Relaxed structures from a DFT study of a Ga vacancy near the interface of SiO2 on GaN(1-100)

They can include metastable forms and reference structures, such as a clean host or a free molecule. Learned potentials proposed many of the starting structures, and made any amorphous part.

A periodic cell (Ga79H4N80O70Si35, charge +3), relaxed in r2SCAN:
268
Lattice="12.7344 0 0 0 10.3688 0 -0.7418 0.9081 25.2844" pbc="T T T"
N 10.904 4.732 0.344
Ga 10.91 2.772 0.56
Ga 10.94 8.008 0.556
Ga 1.411 8.094 0.558
Ga 7.721 8.069 0.623
N 10.856 9.952 0.625
N 1.461 10.082 0.594
Ga 1.402 2.83 0.691
N 7.753 4.649 0.723
N 1.363 4.784 0.716
N 4.568 4.876 0.661
Ga 4.594 2.924 0.803
Ga 4.552 8.096 0.774
N 4.625 10.05 0.814
N 7.708 10.033 0.888
Ga 7.74 2.74 0.956
Ga 9.404 5.433 1.447
Ga 12.411 5.501 1.382
Ga 12.521 0.276 1.467
N 9.344 7.36 1.536
N 12.545 7.424 1.52
N 12.499 2.248 1.605
Ga 2.956 5.526 1.59
Ga 6.194 5.471 1.629
Ga 9.354 0.249 1.696
Ga 2.99 0.315 1.668
N 2.98 2.267 1.686
N 6.17 7.412 1.665
N 2.917 7.463 1.663
Ga 6.151 0.3 1.812
N 6.118 2.239 1.836
N 9.428 2.216 1.752
Ga 12.542 7.965 3.343
Ga 12.456 2.885 3.424
N 12.189 4.96 3.398
Ga 9.34 7.927 3.368
N 12.521 9.941 3.359
Ga 2.957 2.883 3.491
Ga 9.434 2.895 3.526
N 2.903 4.845 3.451
N 6.225 4.838 3.501
N 9.672 4.947 3.454
Ga 6.158 8.031 3.488
Ga 2.945 8.058 3.476
N 9.366 9.893 3.5
N 2.961 10.017 3.494
Ga 6.162 2.884 3.596
N 6.16 9.982 3.6
N 10.95 5.451 4.155
Ga 10.967 0.159 4.332
Ga 1.34 0.268 4.341
N 10.948 7.069 4.251
Ga 7.789 0.245 4.417
Ga 4.543 0.275 4.44
N 4.539 2.235 4.447
N 7.824 2.237 4.429
N 10.963 2.159 4.425
N 1.316 2.253 4.364
Ga 1.274 5.48 4.351
Ga 4.551 5.468 4.374
Ga 7.851 5.473 4.394
N 1.339 7.405 4.396
N 4.542 7.409 4.406
N 7.78 7.391 4.396
Ga 1.368 2.813 6.211
N 1.336 4.778 6.182
N 4.558 4.796 6.212
N 7.784 4.773 6.219
Ga 10.955 7.869 6.16
Ga 1.397 8.047 6.216
Ga 4.548 8.035 6.247
Ga 7.732 8.037 6.218
N 10.953 9.873 6.185
N 1.375 9.988 6.194
Ga 10.937 2.434 6.262
Ga 4.551 2.838 6.266
Ga 7.76 2.809 6.262
N 4.546 9.981 6.26
N 7.754 9.974 6.252
N 2.945 2.202 7.142
Ga 2.993 5.441 7.141
N 9.362 7.364 7.147
N -0.203 2.162 7.177
N 6.166 2.201 7.159
N 9.345 2.164 7.203
Ga 6.12 5.434 7.153
N -0.197 7.377 7.191
N 2.948 7.386 7.184
N 6.154 7.378 7.151
Ga -0.19 10.513 7.169
Ga 9.348 10.513 7.166
Ga 2.958 10.614 7.168
Ga 6.141 10.61 7.165
Ga 0.068 5.524 7.337
Ga 9.056 5.524 7.362
Ga -0.227 2.795 9.025
Ga 2.959 2.825 8.982
Ga 6.159 2.829 9.005
N -0.239 4.762 9.01
N 2.946 4.789 8.959
N 6.172 4.788 8.98
N 9.357 4.755 9.03
Ga 6.139 8.012 9.013
Ga 9.38 8.023 9.035
N -0.208 9.954 8.999
N 2.952 9.964 8.984
N 6.145 9.959 8.975
N 9.354 9.96 8.995
Ga 9.337 2.795 9.068
Ga -0.182 8.023 9.11
Ga 2.958 8.023 9.065
N 1.37 2.165 9.87
N 4.562 2.176 9.865
Ga 4.554 5.434 9.896
N 7.768 7.341 9.855
Ga 4.548 10.582 9.924
Ga 7.722 10.612 9.897
Ga 10.944 10.595 9.945
N 7.733 2.199 9.961
N 10.929 2.186 9.959
Ga 1.406 5.45 9.97
Ga 7.725 5.396 10.008
Ga 10.927 5.412 10.007
N 4.549 7.38 9.972
N 10.953 7.354 9.962
Ga 1.39 10.568 9.964
N 1.399 7.387 10.074
Ga 1.373 2.844 11.671
Ga 4.547 2.826 11.686
N 1.355 4.808 11.739
N 4.554 4.785 11.682
Ga 7.77 8.02 11.668
N 4.528 9.941 11.729
N 10.944 9.935 11.738
N 7.721 9.962 11.678
Ga 10.937 2.831 11.827
N 7.777 4.753 11.819
N 10.904 4.777 11.818
Ga 10.96 7.99 11.818
N 1.38 9.915 11.769
Ga 7.701 2.81 11.854
Ga 4.568 8.009 11.868
Ga 1.418 8.003 12.072
N 2.947 2.201 12.529
N -0.169 2.128 12.627
N 6.246 7.313 12.608
Ga 9.32 10.564 12.624
N 6.081 2.117 12.727
N 9.33 2.128 12.663
Ga 2.986 5.398 12.691
Ga 6.129 5.364 12.69
N 9.317 7.401 12.656
Ga -0.204 10.533 12.724
Ga 6.128 10.527 12.687
Ga 2.961 10.595 12.744
Ga -0.217 5.354 12.793
Ga 9.337 5.425 12.846
N -0.243 7.304 12.92
N 3.092 7.351 13.113
H 9.356 2.4 13.65
Si 2.887 2.832 14.187
O 2.872 4.419 14.171
O 5.972 4.379 14.194
O 6.09 9.51 14.193
O 9.15 9.749 14.206
H 2.884 10.231 14.211
Si 0.026 2.733 14.278
O -0.187 4.317 14.271
Si 6.367 7.939 14.273
Si 9.212 8.155 14.283
O -0.225 9.592 14.28
Si 5.75 2.806 14.354
Si 12.153 8.055 14.548
O 9.476 4.985 14.587
O 1.5 2.256 14.786
O 4.265 2.313 14.827
O 5.202 7.036 14.932
Si 3.63 7.463 14.932
O 7.823 7.56 14.893
O 10.605 7.724 14.945
O 11.624 1.903 15.06
O 6.675 2.11 15.432
O 3.706 8.903 15.699
O 0.179 7.352 15.766
O 2.849 6.423 15.872
Si 9.359 4.684 16.175
O 7.9 4.095 16.496
Si 11.366 2.272 16.62
O 10.4 3.536 16.623
Si 7.276 2.661 16.832
O 8.256 1.437 17.126
O 9.587 5.889 17.218
O 0.052 2.686 17.253
Si 3.905 9.163 17.316
O 10.78 1.01 17.43
Si 0.105 7.576 17.394
Si 2.789 6.402 17.515
O 0.409 9.157 17.56
O 2.798 10.291 17.667
O 1.246 6.577 17.961
O 3.638 7.702 17.983
O 5.301 9.631 18.012
O 6.303 2.921 18.075
Si 9.357 1.056 18.205
O 3.428 5.085 18.188
O 11.47 7.29 18.172
Si 1.434 9.981 18.488
Si 10.107 6.538 18.601
Si 0.432 2.491 18.815
O 9.032 10.013 18.834
O 0.802 0.951 19.087
O 1.641 3.453 19.134
O 8.936 7.5 19.149
O 9.389 2.24 19.313
O 4.153 2.784 19.392
Si 3.106 4.001 19.361
Si 5.739 2.543 19.533
Si 5.639 9.841 19.614
O 11.931 2.933 19.737
O 1.82 8.982 19.676
O 6.059 1.009 19.874
O 10.428 5.568 19.884
Si 8.548 8.883 19.86
O 6.936 8.962 20.071
Si 10.576 2.397 20.406
O 4.311 9.545 20.517
O 6.376 3.43 20.746
O 3.14 4.647 20.837
Si 2.91 8.775 20.828
O 3.267 7.223 20.944
O 10.865 0.916 20.959
O 8.153 5.351 21.14
O 5.47 5.85 21.241
O 9.417 9.075 21.24
Si 9.75 5.073 21.271
O 10.07 3.496 21.475
Si 6.682 4.806 21.524
Si 3.869 5.881 21.532
O 12.062 9.005 21.769
Si 10.704 9.911 21.78
O 2.077 9.204 22.142
O 10.337 5.787 22.649
Si 0.591 9.324 22.761
O 3.495 5.786 23.129
O 0.307 10.909 23.112
O 6.714 4.711 23.164
O 10.534 10.431 23.313
O 2.626 0.96 23.843
O 8.221 11.1 23.804
O 5.438 11.14 23.879
Si 9.88 6.505 24.015
O 8.269 6.67 23.957
O 0.559 8.457 24.134
Si 9.759 1.087 24.241
Si 1.087 1.343 24.235
Si 6.912 5.88 24.239
O 5.633 6.839 24.195
O 10.12 2.648 24.346
O 10.473 7.946 24.323
O 0.758 2.902 24.375
Si 4.033 6.642 24.365
H 6.997 8.805 24.399
Si 6.874 1.233 24.52
Si 4.035 1.36 24.481
O 3.464 8.122 24.515
O 4.097 2.953 24.551
O 7.002 2.801 24.677
H 0.645 6.029 25.029

A periodic cell (Ga79H4N80O70Si35, charge +1, net moment 2 μB), relaxed in r2SCAN:
268
Lattice="12.7344 0 0 0 10.3688 0 -0.7418 0.9081 25.2844" pbc="T T T"
N 10.915 4.663 0.153
Ga 10.922 2.71 0.505
N 4.576 4.845 0.65
Ga 10.939 7.932 0.599
Ga 1.396 8.035 0.589
N 10.861 9.87 0.616
N 1.48 10.02 0.589
Ga 1.406 2.769 0.685
N 7.767 4.611 0.683
N 1.38 4.729 0.702
Ga 7.751 8.014 0.671
Ga 4.604 2.885 0.799
Ga 4.559 8.068 0.791
N 4.633 10.02 0.822
Ga 7.764 2.69 0.929
N 7.706 9.978 0.884
Ga 12.376 5.411 1.289
Ga 9.467 5.356 1.363
Ga 12.526 0.207 1.472
N 12.509 2.151 1.539
Ga 6.213 5.445 1.613
Ga 2.958 5.497 1.586
N 9.354 7.28 1.597
N 12.547 7.337 1.556
Ga 9.363 0.183 1.7
Ga 2.993 0.284 1.678
N 9.436 2.124 1.686
N 2.993 2.237 1.685
N 2.926 7.431 1.675
N 6.173 7.38 1.68
Ga 6.165 0.276 1.818
N 6.134 2.22 1.823
N 11.638 4.543 2.931
N 10.273 4.543 2.978
Ga 12.418 2.755 3.393
N 2.957 4.814 3.442
Ga 12.513 7.944 3.406
N 12.549 9.936 3.351
Ga 2.962 2.842 3.499
Ga 9.501 2.77 3.494
N 6.186 4.807 3.479
Ga 9.396 7.903 3.452
Ga 6.163 8.042 3.499
Ga 2.959 8.066 3.486
N 9.351 9.892 3.501
N 2.973 10.011 3.502
Ga 6.181 2.843 3.597
N 6.166 9.981 3.606
Ga 7.81 0.244 4.436
Ga 1.336 0.261 4.357
N 7.841 2.247 4.418
N 1.322 2.256 4.356
Ga 4.559 5.463 4.406
N 1.376 7.399 4.422
N 4.553 7.403 4.417
N 7.766 7.385 4.426
N 10.973 7.508 4.42
Ga 10.973 10.488 4.399
Ga 4.552 0.269 4.46
N 10.979 2.063 4.461
N 4.552 2.229 4.452
Ga 1.587 5.541 4.545
Ga 7.539 5.538 4.586
Ga 1.354 2.823 6.226
Ga 10.948 2.827 6.241
N 1.375 4.788 6.244
N 4.567 4.816 6.239
N 1.371 10.001 6.206
Ga 7.791 2.821 6.276
Ga 4.561 2.853 6.279
N 7.763 4.784 6.276
Ga 4.554 8.04 6.274
Ga 10.963 7.986 6.255
Ga 1.364 8.059 6.285
Ga 7.78 8.052 6.292
N 10.956 9.949 6.262
N 4.553 9.985 6.271
N 7.768 9.992 6.266
N 10.939 4.737 6.393
N 2.956 2.211 7.141
N -0.204 2.192 7.171
N 6.172 2.211 7.158
N 9.359 2.193 7.197
Ga 6.147 5.447 7.214
Ga 9.375 5.442 7.19
Ga 12.508 5.447 7.181
Ga 2.98 5.452 7.199
N -0.181 7.388 7.229
N 2.96 7.401 7.204
N 6.157 7.394 7.17
N 9.361 7.383 7.18
Ga -0.209 10.611 7.179
Ga 2.954 10.624 7.17
Ga 6.157 10.622 7.17
Ga 9.377 10.611 7.179
Ga -0.221 2.845 8.998
Ga 2.96 2.837 8.981
Ga 6.172 2.84 9.006
Ga 9.346 2.844 9.038
N -0.205 4.8 9.023
N 2.962 4.798 8.997
N 6.166 4.796 9.016
N 9.341 4.793 9.03
Ga 6.146 8.031 9.028
Ga 9.374 8.024 9.015
N -0.199 9.971 9.006
N 2.958 9.981 8.993
N 6.149 9.977 8.986
N 9.353 9.977 9.005
Ga -0.175 8.025 9.086
Ga 2.959 8.039 9.08
N 1.374 2.183 9.87
N 4.567 2.19 9.867
N 10.936 2.206 9.95
Ga 4.559 5.45 9.915
Ga 1.374 5.465 9.941
N 7.761 7.367 9.875
Ga 4.553 10.599 9.922
Ga 7.741 10.631 9.894
Ga 10.948 10.616 9.928
N 7.742 2.216 9.961
Ga 7.766 5.416 9.968
Ga 10.933 5.415 9.971
N 4.553 7.398 9.99
N 10.956 7.37 9.964
Ga 1.381 10.589 9.956
N 1.41 7.408 10.095
Ga 4.55 2.847 11.677
Ga 1.376 2.873 11.654
N 1.364 4.835 11.74
N 4.559 4.805 11.703
Ga 7.771 8.039 11.666
N 4.531 9.961 11.736
N 7.721 9.983 11.688
N 10.947 9.957 11.738
Ga 7.71 2.836 11.831
Ga 10.94 2.852 11.793
N 7.777 4.777 11.811
N 10.909 4.798 11.814
Ga 10.958 8.008 11.791
N 1.387 9.937 11.774
Ga 4.573 8.028 11.87
Ga 1.416 8.019 12.042
N 2.949 2.228 12.53
N -0.165 2.151 12.621
N 6.248 7.335 12.626
Ga 9.326 10.587 12.615
N 6.084 2.141 12.724
N 9.335 2.151 12.653
Ga 2.981 5.415 12.684
Ga 6.145 5.38 12.683
N 9.32 7.42 12.66
Ga 6.133 10.549 12.684
Ga -0.204 10.552 12.709
Ga 2.961 10.618 12.737
Ga -0.215 5.373 12.77
Ga 9.339 5.439 12.812
N -0.241 7.326 12.916
N 3.099 7.369 13.127
H 9.364 2.435 13.636
Si 2.89 2.858 14.18
O 2.882 4.445 14.179
O 5.985 4.404 14.204
O 6.091 9.537 14.204
O 9.165 9.771 14.206
H 2.893 10.275 14.211
Si 0.03 2.763 14.258
Si 5.752 2.83 14.337
O -0.189 4.346 14.27
Si 6.372 7.965 14.277
Si 9.22 8.176 14.273
O -0.23 9.62 14.281
Si 12.154 8.078 14.525
O 9.439 4.967 14.563
O 1.5 2.291 14.789
O 4.27 2.344 14.831
Si 3.632 7.475 14.916
O 7.831 7.593 14.903
O 10.61 7.74 14.947
O 5.211 7.073 14.963
O 11.63 1.933 15.053
O 6.679 2.122 15.415
O 3.683 8.914 15.7
O 0.184 7.385 15.757
O 2.854 6.439 15.874
Si 9.338 4.69 16.144
O 7.89 4.104 16.526
Si 11.363 2.3 16.604
O 10.382 3.552 16.626
Si 7.269 2.66 16.817
O 8.256 1.439 17.112
O 9.577 5.922 17.154
O 0.041 2.72 17.253
Si 3.892 9.168 17.307
O 10.787 1.033 17.42
Si 0.095 7.596 17.376
Si 2.778 6.417 17.508
O 0.396 9.175 17.574
O 2.796 10.303 17.674
O 1.233 6.595 17.954
O 3.62 7.716 17.992
O 5.29 9.627 18.011
O 6.284 2.886 18.058
Si 9.359 1.051 18.183
O 3.411 5.102 18.196
O 11.458 7.301 18.154
Si 10.091 6.537 18.548
Si 1.429 9.999 18.49
Si 0.415 2.514 18.81
O 9.041 9.992 18.785
O 0.808 0.979 19.078
O 1.605 3.496 19.149
O 8.919 7.486 19.121
O 9.37 2.206 19.322
O 4.109 2.758 19.33
Si 3.089 4 19.351
Si 5.695 2.525 19.506
Si 5.624 9.823 19.614
O 11.908 2.932 19.732
O 1.807 9.013 19.689
O 10.393 5.525 19.798
Si 8.552 8.877 19.826
O 6.01 0.998 19.885
O 6.943 8.968 20.052
Si 10.563 2.378 20.407
O 4.311 9.489 20.528
O 6.308 3.43 20.713
O 3.173 4.598 20.844
Si 2.896 8.736 20.825
O 10.883 0.899 20.948
O 3.223 7.171 20.88
O 8.123 5.317 21.079
Si 9.726 5.067 21.204
O 5.461 5.864 21.234
O 9.431 9.064 21.196
O 10.051 3.495 21.453
Si 6.655 4.793 21.5
Si 3.858 5.866 21.522
O 12.071 8.968 21.754
Si 10.719 9.884 21.762
O 2.074 9.117 22.159
O 10.331 5.847 22.522
Si 0.586 9.266 22.777
O 6.693 4.668 23.132
O 3.469 5.793 23.112
O 0.321 10.854 23.111
O 10.537 10.383 23.286
O 2.643 0.888 23.833
O 8.247 6.629 23.848
O 8.216 11.026 23.803
Si 9.865 6.488 23.931
O 5.435 11.077 23.876
O 0.537 8.403 24.148
Si 9.757 1.006 24.244
Si 1.107 1.279 24.243
Si 6.909 5.844 24.207
O 5.625 6.799 24.163
O 10.119 2.563 24.301
O 10.417 7.936 24.307
O 0.806 2.844 24.362
Si 4.029 6.619 24.365
Si 6.872 1.169 24.523
Si 4.041 1.309 24.486
O 4.086 2.905 24.543
O 3.472 8.101 24.523
H 7.042 8.714 24.451
O 6.969 2.742 24.648
H 0.685 5.964 25.014

A periodic cell (Ga79H4N80O70Si35, charge +2, net moment 1 μB), relaxed in r2SCAN:
268
Lattice="12.7344 0 0 0 10.3688 0 -0.7418 0.9081 25.2844" pbc="T T T"
N 10.903 4.743 0.344
Ga 10.91 2.781 0.573
Ga 10.938 8.016 0.565
Ga 1.411 8.101 0.57
Ga 7.719 8.076 0.634
N 10.855 9.961 0.631
N 1.459 10.089 0.603
Ga 1.4 2.836 0.708
N 7.75 4.655 0.725
N 1.365 4.789 0.722
N 4.568 4.882 0.668
Ga 4.594 2.929 0.818
Ga 4.552 8.1 0.789
N 4.625 10.055 0.823
N 7.709 10.041 0.897
Ga 7.742 2.746 0.973
Ga 12.414 5.508 1.391
Ga 12.517 0.283 1.488
Ga 9.401 5.441 1.457
N 9.342 7.37 1.539
N 12.544 7.435 1.521
N 12.496 2.256 1.615
Ga 2.955 5.529 1.607
Ga 6.192 5.475 1.646
Ga 2.989 0.319 1.684
Ga 9.356 0.257 1.715
N 2.98 2.271 1.695
N 6.17 7.415 1.673
N 2.916 7.467 1.669
Ga 6.152 0.304 1.827
N 6.118 2.244 1.845
N 9.43 2.225 1.762
Ga 12.447 2.89 3.443
N 9.671 4.957 3.439
N 12.19 4.97 3.383
Ga 9.342 7.939 3.377
Ga 12.537 7.976 3.352
N 12.509 9.955 3.37
Ga 2.953 2.883 3.507
Ga 9.441 2.899 3.546
N 2.902 4.846 3.459
N 6.225 4.838 3.508
Ga 6.16 8.03 3.504
Ga 2.941 8.057 3.49
N 9.375 9.906 3.511
N 2.959 10.016 3.501
Ga 6.165 2.883 3.612
N 6.16 9.981 3.608
N 10.949 5.474 4.12
N 10.947 7.067 4.233
Ga 7.793 0.241 4.433
Ga 10.965 0.204 4.374
Ga 1.336 0.265 4.356
N 1.315 2.25 4.368
N 7.823 2.232 4.432
Ga 1.269 5.477 4.369
Ga 4.55 5.464 4.393
Ga 7.854 5.47 4.411
N 1.334 7.404 4.396
N 4.541 7.405 4.408
N 7.783 7.39 4.397
Ga 4.542 0.272 4.452
N 4.538 2.233 4.452
N 10.964 2.198 4.471
Ga 1.357 2.813 6.222
N 1.308 4.774 6.191
N 4.558 4.797 6.226
N 7.812 4.768 6.225
Ga 10.954 7.871 6.169
Ga 1.373 8.022 6.234
Ga 7.755 8.011 6.237
N 10.953 9.86 6.183
N 1.365 9.974 6.199
Ga 10.937 2.714 6.304
Ga 4.551 2.84 6.274
Ga 7.77 2.808 6.272
Ga 4.547 8.022 6.255
N 4.545 9.971 6.264
N 7.764 9.959 6.258
N 2.943 2.191 7.139
Ga 2.954 5.429 7.14
N 9.373 7.322 7.135
N 6.157 7.369 7.148
N 6.167 2.19 7.155
N 9.351 2.155 7.205
N 12.522 2.156 7.179
Ga -0.16 5.413 7.242
Ga 6.16 5.423 7.152
N -0.21 7.333 7.181
N 2.944 7.376 7.182
Ga 9.37 10.535 7.155
Ga 12.522 10.536 7.157
Ga 2.949 10.602 7.164
Ga 6.149 10.598 7.161
Ga 9.295 5.406 7.253
Ga -0.225 2.787 9.024
Ga 2.957 2.814 8.977
Ga 6.163 2.817 9
N -0.23 4.748 9.024
N 9.355 4.74 9.034
N 2.946 4.775 8.957
N 6.173 4.773 8.977
Ga 6.142 7.998 9.006
Ga 9.38 7.987 9.003
N -0.209 9.931 8.985
N 6.145 9.946 8.973
N 9.357 9.936 8.982
N 2.953 9.951 8.982
Ga 9.338 2.786 9.066
Ga -0.187 7.989 9.077
Ga 2.954 8.008 9.058
N 7.768 7.331 9.848
N 1.372 2.146 9.87
N 4.562 2.163 9.86
Ga 1.388 5.434 9.939
Ga 4.555 5.419 9.88
Ga 1.382 10.549 9.949
Ga 4.548 10.57 9.914
Ga 7.731 10.593 9.883
Ga 10.944 10.572 9.929
N 7.733 2.18 9.959
N 10.93 2.162 9.961
Ga 7.745 5.383 9.969
Ga 10.928 5.383 9.999
N 10.952 7.332 9.953
N 4.549 7.367 9.967
N 1.397 7.374 10.068
Ga 1.375 2.837 11.66
Ga 4.548 2.816 11.674
N 1.358 4.801 11.727
N 4.555 4.775 11.672
Ga 7.773 8.005 11.652
N 4.529 9.93 11.723
N 7.722 9.948 11.671
N 10.946 9.92 11.73
Ga 7.704 2.801 11.838
Ga 10.938 2.815 11.816
N 7.78 4.744 11.802
N 10.905 4.761 11.822
Ga 10.959 7.974 11.796
N 1.381 9.902 11.761
Ga 4.57 7.997 11.855
Ga 1.415 7.987 12.045
N 2.95 2.194 12.525
N -0.165 2.116 12.625
N 6.247 7.304 12.602
N 9.318 7.389 12.648
Ga 9.321 10.551 12.609
N 6.083 2.108 12.723
N 9.33 2.115 12.657
Ga 2.985 5.387 12.673
Ga 6.136 5.352 12.666
Ga -0.204 10.519 12.708
Ga 6.13 10.516 12.673
Ga 2.96 10.585 12.73
Ga -0.213 5.341 12.778
Ga 9.335 5.411 12.83
N -0.242 7.293 12.912
N 3.095 7.341 13.108
H 9.354 2.385 13.645
Si 2.891 2.828 14.178
O 2.879 4.415 14.163
O 5.977 4.376 14.182
O 6.093 9.504 14.186
O 9.156 9.739 14.197
H 2.882 10.23 14.2
Si 0.032 2.727 14.269
Si 5.753 2.803 14.34
O -0.182 4.311 14.268
Si 6.369 7.932 14.26
Si 9.215 8.144 14.268
O -0.229 9.587 14.273
Si 12.153 8.047 14.531
O 9.461 4.991 14.585
O 1.505 2.256 14.787
O 4.27 2.312 14.825
O 5.205 7.037 14.934
Si 3.631 7.457 14.915
O 7.825 7.555 14.887
O 10.606 7.714 14.939
O 11.632 1.903 15.064
O 6.677 2.117 15.431
O 3.701 8.897 15.692
O 0.178 7.356 15.761
O 2.852 6.423 15.868
Si 9.349 4.692 16.168
O 7.891 4.109 16.508
Si 11.364 2.284 16.615
O 10.387 3.54 16.616
Si 7.266 2.673 16.83
O 8.245 1.45 17.139
O 9.586 5.892 17.219
O 0.042 2.707 17.259
Si 3.904 9.162 17.304
O 10.777 1.026 17.432
Si 0.103 7.581 17.384
Si 2.788 6.407 17.508
O 0.406 9.162 17.56
O 2.799 10.293 17.66
O 1.245 6.583 17.956
O 3.636 7.706 17.982
O 5.298 9.633 18.007
O 6.286 2.93 18.07
Si 9.355 1.073 18.208
O 3.425 5.093 18.192
O 11.471 7.294 18.17
Si 1.434 9.987 18.482
Si 10.106 6.545 18.598
Si 0.429 2.501 18.816
O 9.036 10.028 18.838
O 0.804 0.96 19.077
O 1.636 3.464 19.139
O 8.938 7.513 19.145
O 9.387 2.255 19.318
O 4.144 2.793 19.402
Si 3.1 4.013 19.367
Si 5.731 2.553 19.531
Si 5.636 9.848 19.608
O 11.932 2.939 19.747
O 1.821 8.993 19.674
O 6.053 1.017 19.868
O 10.424 5.58 19.886
Si 8.55 8.895 19.86
O 6.937 8.973 20.066
Si 10.574 2.407 20.413
O 4.31 9.552 20.515
O 6.372 3.438 20.742
O 3.132 4.661 20.842
Si 2.908 8.785 20.829
O 3.265 7.234 20.947
O 10.861 0.925 20.96
O 8.148 5.358 21.136
O 5.464 5.854 21.244
O 9.417 9.085 21.241
Si 9.746 5.087 21.276
O 10.068 3.509 21.479
Si 6.678 4.813 21.528
Si 3.863 5.891 21.541
O 12.062 9.021 21.775
Si 10.702 9.923 21.789
O 2.074 9.219 22.14
O 10.333 5.803 22.65
Si 0.591 9.339 22.77
O 3.486 5.799 23.135
O 0.309 10.924 23.118
O 6.713 4.712 23.164
O 10.531 10.449 23.316
O 8.219 11.112 23.811
O 2.625 0.967 23.853
O 5.438 11.152 23.889
Si 9.875 6.514 24.024
O 8.264 6.67 23.952
O 0.561 8.471 24.138
Si 6.909 5.88 24.246
O 5.63 6.838 24.187
Si 9.756 1.099 24.255
Si 1.086 1.352 24.251
O 10.46 7.962 24.321
O 10.115 2.66 24.352
O 0.758 2.911 24.386
Si 4.031 6.648 24.376
H 6.984 8.812 24.409
Si 6.873 1.244 24.535
Si 4.034 1.367 24.496
O 3.47 8.131 24.521
O 4.092 2.961 24.561
O 7 2.812 24.689
H 0.652 6.03 25.035
